{"formula": "CoCuGe₂(100)", "sg": "Pmn2₁, orthorhombic", "case": "slab thickness = 5.2 Å", "xc": "DFT-PBEsol", "surface energy γ [J/m²]": 1.53}
{"formula": "MgZnTe2", "sg": "R3m", "case": "(11-20) surface, 11.0 Å film", "xc": "DFT-PBEsol", "surface energy γ [J/m²]": 0.33}
{"formula": "Cd₃ZnSSe₃(010)", "sg": "Cm, monoclinic", "case": "slab thickness = 8.3 Å", "xc": "DFT-PBEsol", "surface energy γ [J/m²]": 0.28}
{"formula": "beta-Co(110)", "case": "slab thickness = 4.9 Å", "experimental value": "Co (Fm-3m): mean surface energy = 2.282 J/m² (high temperature, near melting point)", "xc": "MEAM (force field)", "surface energy γ [J/m²]": 2.24}
{"formula": "CoCu3", "sg": "P4/mmm", "case": "(110) surface, 7.0 Å film", "xc": "MACE-MPA-0 (machine-learned potential)", "surface energy γ [J/m²]": 1.60}
{"formula": "Hf₃N₂(11-20)", "sg": "R3m, rhombohedral", "case": "slab thickness = 8.0 Å", "xc": "SevenNet-0 (machine-learned potential)", "surface energy γ [J/m²]": 1.48}
{"formula": "In₃AsSb₂(10-10)", "sg": "P-3m1, trigonal", "case": "slab thickness = 3.5 Å", "xc": "DFT-PBEsol", "surface energy γ [J/m²]": 0.53}
{"formula": "NiCu₅(100)", "sg": "C2/m, monoclinic", "case": "slab thickness = 8.2 Å", "xc": "r2SCAN+rVV10", "remark": "doubtful: it includes the strain energy of another functional's geometry", "surface energy γ [J/m²]": 1.92}
{"formula": "TiSiN₂O(010)", "sg": "Cc, monoclinic", "case": "slab thickness = 8.7 Å", "xc": "DFT-PBEsol", "surface energy γ [J/m²]": 1.60}
{"formula": "InGa(110)", "sg": "Pm-3m, cubic", "case": "slab thickness = 10.0 Å", "xc": "PET-OMat-S (machine-learned potential)", "surface energy γ [J/m²]": 0.30}
{"formula": "CrZn₂Te₃(010)", "sg": "Imm2, orthorhombic", "case": "slab thickness = 6.6 Å", "xc": "DFT-PBE", "surface energy γ [J/m²]": 0.26}
{"formula": "AgSn₂(111)", "sg": "Fm-3m, cubic", "case": "slab thickness = 15.7 Å", "xc": "optB86b-vdW", "remark": "doubtful: it includes the strain energy of another functional's geometry", "surface energy γ [J/m²]": 0.64}
{"formula": "C54 TiSi₂(010)", "case": "slab thickness = 4.1 Å", "xc": "DFT (LDA)", "surface energy γ [J/m²]": 2.30}
{"formula": "ZrPtSi(110)", "sg": "F-43m, cubic", "case": "slab thickness = 8.6 Å", "xc": "PET-OMAD-S (machine-learned potential)", "surface energy γ [J/m²]": 2.08}
{"formula": "CsCl", "sg": "Pm-3m", "case": "(110) surface, 8.4 Å film", "xc": "PET-OMat-S (machine-learned potential)", "surface energy γ [J/m²]": 0.14}
{"formula": "AgInSn(11-20)", "sg": "P3m1, trigonal", "case": "slab thickness = 5.2 Å", "xc": "DFT (LDA)", "remark": "doubtful: it includes the strain energy of another functional's geometry", "surface energy γ [J/m²]": 0.64}
{"formula": "rocksalt HfN(001)", "sg": "Fm-3m, cubic", "case": "slab thickness = 4.5 Å", "xc": "AM05", "remark": "doubtful: it includes the strain energy of another functional's geometry", "surface energy γ [J/m²]": 1.62}
{"formula": "GaInAsSb(11-20)", "sg": "P3m1, trigonal", "case": "slab thickness = 6.6 Å", "xc": "MACE-MPA-0 (machine-learned potential)", "surface energy γ [J/m²]": 0.40}
{"formula": "RhPtAl₂(110)", "sg": "P4/mmm, tetragonal", "case": "slab thickness = 11.0 Å", "xc": "DFT-r2SCAN", "remark": "doubtful: it includes the strain energy of another functional's geometry", "surface energy γ [J/m²]": 1.34}
{"formula": "Ga₃AlAs₄(11-20)", "sg": "R3m, rhombohedral", "case": "slab thickness = 8.0 Å", "xc": "DFT (LDA)", "remark": "doubtful: it includes the strain energy of another functional's geometry", "surface energy γ [J/m²]": 0.83}
{"formula": "wurtzite AlN", "sg": "P63mc", "case": "(10-10) surface, 13.5 Å film", "xc": "PBEsol+D3(BJ)", "remark": "doubtful: it includes the strain energy of another functional's geometry", "surface energy γ [J/m²]": 2.95}
{"formula": "YAl₃N₄(010)", "sg": "Cm, monoclinic", "case": "slab thickness = 4.9 Å", "xc": "PET-OMAD-S (machine-learned potential)", "surface energy γ [J/m²]": 1.51}
{"formula": "Ag₃Sn(100)", "sg": "Pmmn, orthorhombic", "case": "slab thickness = 4.8 Å", "xc": "revPBE", "remark": "doubtful: it includes the strain energy of another functional's geometry", "surface energy γ [J/m²]": 0.36}
{"formula": "Al₃PAs₂(100)", "sg": "I-4m2, tetragonal", "case": "slab thickness = 5.9 Å", "xc": "RPBE", "remark": "doubtful: it includes the strain energy of another functional's geometry", "surface energy γ [J/m²]": 0.76}